DFT results

With one-shot HSE06 on r²SCAN+rVV10 orbitals and geometries, we obtain for a slab model of the orthorhombic Pbcn HfO$_{2}$ (111) surface (free-standing, 5 cation layers) (indexed on a 4.9 × 5.7 × 5.2 Å cell, with 2 H2O taken up on each face per 48 Å² cell) (remark: not checked against measurements; it may have no barrier to the lower form; only metastable) an energy with respect to the bulk monoclinic (P21/c) phase and isolated H$_{2}$O at 0 K of 139.3 meV per cation. Calculations on an unsupported 8-cation-layer ZrO$_{2}$ (101) slab cleaved from the monoclinic P21/c phase (with 3 H2O taken up on each face per 42 Å² cell) with LDA on r²SCAN+rVV10 geometries (remark: not checked against measurements) yield an energy with respect to the bulk monoclinic (P21/c) phase and isolated H$_{2}$O at 0 K of -68.9 meV per cation.